Crystal & Symmetry & Case & Theory & no. of unpaired e⁻ (charge +1) & no. of unpaired e⁻ (charge 0) & no. of unpaired e⁻ (charge -1) \\
\hline
HfS$_2$ & P6$_3$/mmc, no. 194 & P$_\text{S}$ center & r2SCAN+rVV10 with HSE06 band edges & 0.00 & 1 & 0.00 \\